Computed values

YInGa4N6 (space group #8), (010) in-plane biaxial strain of +3.6% / GGA-PBE / longest Y–X distance (X = first-shell neighbor) 2.342 Å / out-of-plane strain ε_⊥ for the (010) orientation -2.567 %
ordered Y3Ta0.5Nb0.5O7 (space group #12), (010) in-plane biaxial strain of +1.5% / GGA-PBE / longest Y–X distance (X = first-shell neighbor) 2.605 Å / out-of-plane strain ε_⊥ for the (010) orientation -1.183 %
YInGa2N4 (space group #47) / GGA-PBEsol / longest Y–X distance (X = first-shell neighbor) 2.297 Å
YGaAlN3 (space group #44), (001) in-plane biaxial strain of +1.6% / GGA-PBEsol / longest Y–X distance (X = first-shell neighbor) 2.336 Å / out-of-plane strain ε_⊥ for the (001) orientation -0.737 %
YLuSi2O7 (space group #12), (100) in-plane biaxial strain of -0.5% / r²SCAN / longest Y–X distance (X = first-shell neighbor) 2.326 Å / out-of-plane strain ε_⊥ for the (100) orientation 0.557 %